Computed values

the study of adsorption in HSE06+D4 (starting from r²SCAN's structures) predicts that the (201) surface of CaGe2O5 (Pbam) (slab: large) has a HSE06-D4 adsorption energy of OH of 1.53 eV. the study of adsorption in HSE06+D4 (starting from r²SCAN's structures) gives a NiHfW<sub>3</sub>O<sub>12</sub>(100) slab (P2<sub>1</sub>3, no. 198) a HSE06-D4 adsorption energy of OH of 1.24 eV. the study of adsorption in HSE06+D4 (starting from r²SCAN's structures) predicts that the (100) surface of Cr3Mo2O12 (Pbcn) (slab: large) has a HSE06-D4 adsorption energy of OH of 1.03 eV. the study of adsorption in HSE06+D4 (starting from r²SCAN's structures) predicts that the (105) surface of SrCu2O4 (I41/amd) (slab: large) has a HSE06-D4 adsorption energy of OH of 0.04 eV. the study of adsorption in HSE06+D4 (starting from r²SCAN's structures) predicts that a SrCuAuO<sub>4</sub>(010) slab (C2/c, no. 15) (slab: large) has a HSE06-D4 adsorption energy of OH of 0.55 eV. the study of adsorption in HSE06+D4 (starting from r²SCAN's structures) gives the (101) surface of Cu4AgAu3 (I4/mmm) (remark: on one of two sides that nearly tie) a HSE06-D4 adsorption energy of OH of 0.16 eV and an E<sub>ads</sub>(O) − E<sub>ads</sub>(OH) (HSE06+D4) of 1.44 eV. the study of adsorption in HSE06+D4 (starting from r²SCAN's structures) predicts that a Mg<sub>2</sub>RhHfTaO<sub>8</sub>(100) slab (C2, no. 5) (slab: large) has a HSE06-D4 adsorption energy of OH of 1.66 eV. the study of adsorption in HSE06+D4 (starting from r²SCAN's structures) predicts that the (10-1) surface of GaAlO3 (P2/c) (slab: large) has a HSE06-D4 adsorption energy of OH of 1.42 eV. the study of adsorption in HSE06+D4 (starting from r²SCAN's structures) gives a Bi<sub>4</sub>O<sub>7</sub>(110) slab (P-1, no. 2) (slab: large) a HSE06-D4 adsorption energy of OH of 1.79 eV. the study of adsorption in HSE06+D4 (starting from r²SCAN's structures) predicts that a triclinic cupric tungstate(010) slab (slab: large) has a HSE06-D4 adsorption energy of OH of 2.45 eV. the study of adsorption in HSE06+D4 (starting from r²SCAN's structures) predicts that a sillenite-type Bi<sub>12</sub>TiO<sub>20</sub>(110) slab (slab: large) has a HSE06-D4 adsorption energy of OH of 1.52 eV. the study of adsorption in HSE06+D4 (starting from r²SCAN's structures) predicts that a neodymium aluminum oxide(11-20) slab (R-3c, no. 167) has a HSE06-D4 adsorption energy of OH of 1.17 eV. the study of adsorption in HSE06+D4 (starting from r²SCAN's structures) gives a nickel(II) metavanadate(001) slab (P2/m, no. 10) (slab: large) a HSE06-D4 adsorption energy of OH of 2.32 eV. the study of adsorption in HSE06+D4 (starting from r²SCAN's structures) gives a zircon lutetium vanadate(100) slab (slab: large) a HSE06-D4 adsorption energy of OH of 2.25 eV. the study of adsorption in HSE06+D4 (starting from r²SCAN's structures) gives a MnGaO<sub>3</sub>(100) slab (P-1, no. 2) (slab: large) a HSE06-D4 adsorption energy of OH of 1.37 eV. the study of adsorption in HSE06+D4 (starting from r²SCAN's structures) predicts that the (0001) surface of TiCu3 (P63/mmc) has a HSE06-D4 adsorption energy of OH of -0.39 eV. the study of adsorption in HSE06+D4 (starting from r²SCAN's structures) gives a LuY<sub>2</sub>In<sub>3</sub>O<sub>9</sub>(11-20) slab (P6<sub>3</sub>cm, no. 185) (slab: large) a HSE06-D4 adsorption energy of OH of 1.25 eV. the study of adsorption in HSE06+D4 (starting from r²SCAN's structures) predicts that an ilmenite-type NiMnO<sub>3</sub>(0001) slab (slab: large) has a HSE06-D4 adsorption energy of OH of 1.27 eV. the study of adsorption in HSE06+D4 (starting from r²SCAN's structures) gives a Ni<sub>5</sub>Sb<sub>4</sub>O<sub>15</sub>(0001) slab (P-3, no. 147) (slab: large) a HSE06-D4 adsorption energy of OH of 1.37 eV. the study of adsorption in HSE06+D4 (starting from r²SCAN's structures) gives a Gd<sub>2</sub>GeO<sub>5</sub>(100) slab (P2<sub>1</sub>/c, no. 14) a HSE06-D4 adsorption energy of OH of 2.11 eV. the study of adsorption in HSE06+D4 (starting from r²SCAN's structures) gives a NiZrW<sub>3</sub>O<sub>12</sub>(01-12) slab (R-3, no. 148) (slab: large) a HSE06-D4 adsorption energy of OH of 1.49 eV. the study of adsorption in HSE06+D4 (starting from r²SCAN's structures) gives a MnGa<sub>2</sub>AlO<sub>6</sub>(100) slab (P-1, no. 2) (slab: large) a HSE06-D4 adsorption energy of OH of 1.23 eV. the study of adsorption in HSE06+D4 (starting from r²SCAN's structures) gives an yttrium oxytungstate(120) slab (P2<sub>1</sub>2<sub>1</sub>2<sub>1</sub>, no. 19) a HSE06-D4 adsorption energy of OH of 0.75 eV. the study of adsorption in HSE06+D4 (starting from r²SCAN's structures) predicts that a Cr<sub>2</sub>WMo<sub>2</sub>O<sub>12</sub>(100) slab (Pbcn, no. 60) (slab: large) has a HSE06-D4 adsorption energy of OH of 1.17 eV. the study of adsorption in HSE06+D4 (starting from r²SCAN's structures) gives a CsNb<sub>3</sub>O<sub>8</sub>(001) slab (Pnma, no. 62) a HSE06-D4 adsorption energy of OH of 2.41 eV. the study of adsorption in HSE06+D4 (starting from r²SCAN's structures) predicts that the (001) surface of NaLiBi2O6 (P-1) (slab: large) has a HSE06-D4 adsorption energy of OH of 2.48 eV. the study of adsorption in HSE06+D4 (starting from r²SCAN's structures) gives a Li<sub>3</sub>Eu<sub>3</sub>Te<sub>2</sub>O<sub>12</sub> garnet(110) slab a HSE06-D4 adsorption energy of OH of 0.43 eV. the study of adsorption in HSE06+D4 (starting from r²SCAN's structures) gives a pyroxene-type BiGaO<sub>3</sub>(010) slab (slab: large) a HSE06-D4 adsorption energy of OH of 2.25 eV. the study of adsorption in HSE06+D4 (starting from r²SCAN's structures) predicts that a CuCdGeO<sub>4</sub>(010) slab (P2<sub>1</sub>/c, no. 14) (slab: large) has a HSE06-D4 adsorption energy of OH of 1.24 eV. the study of adsorption in HSE06+D4 (starting from r²SCAN's structures) predicts that a Sn<sub>5</sub>Ta<sub>4</sub>O<sub>15</sub>(0001) slab (P-3m1, no. 164) (slab: large) has a HSE06-D4 adsorption energy of OH of 1.53 eV. the study of adsorption in HSE06+D4 (starting from r²SCAN's structures) gives the (010) surface of ZnTiMoO6 (Pbcn) (slab: large) a HSE06-D4 adsorption energy of OH of 2.38 eV. the study of adsorption in HSE06+D4 (starting from r²SCAN's structures) gives a calcite-type aluminium orthoborate(10-14) slab (slab: large) a HSE06-D4 adsorption energy of OH of 2.06 eV.